Computed values

We ran PBEsol on rhombohedral Fe2AsI (#160) and found that its mean Fermi speed is 2.100 10⁵ m/s, its spin polarization near the Fermi level is 9.78 % and its maximum local spin moment is 2.208 μ_B.